First-principles data

| formula | space group | case | functional | remark | result |
|---|---|---|---|---|---|
| BaSrHf₂O₆ | P4/mmm, #123 | ε_biax = +1.5% in the (001) plane | DFT (PBEsol) | - | direction-averaged in-plane stress σ_ip (positive for tension) 5.603 GPa |
| NaLiNi2O4 | P2/m | - | DFT (PBE) | - | avg. NN distance at the Ni site (6 neighbors) 1.991 angstrom |
| CdZnAl₄O₈ | F4̄3m, #216 | - | SevenNet-l3i5 (machine-learned potential) | - | bulk modulus B_0 183 GPa |
| SiSeBr2 | C2/m | - | DFT (r2SCAN) | - | calculated E_gap 0.00 eV |
| ordered Cd₀.₅Hg₀.₅S | P4̄m2, #115 | - | DFT (PBEsol) | - | configurational energy (R3m ordering taken as zero) 0.219 meV atom⁻¹ |
| Ga5AlN4P2 | P3m1 | -1.5% biaxial strain in the (0001) plane | DFT (PBE) | - | lattice parameter a 3.362 angstrom; lattice parameter c 17.19 angstrom; density ρ 4.872 g/cm^3; average nearest-neighbor distance ⟨d_NN⟩ 2.031 angstrom; distance from gallium to the closest atom in its first coordination shell 1.970 angstrom; first-shell Ga bond distance (max.) 2.229 angstrom |
| In₄TeSeS₂ | Pm, #6 | ε_biax = -0.75% in the (001) plane | DFT (PBEsol) | - | E_strain 0.540 meV atom⁻¹; direction-averaged in-plane stress σ_ip (positive for tension) -0.416 GPa |
| ordered SnS₀.₅Se₀.₅ | R3̄m, #166 | - | DFT (PBEsol) | doubtful: it includes the strain energy of another functional's geometry | E_form -0.44 eV per atom |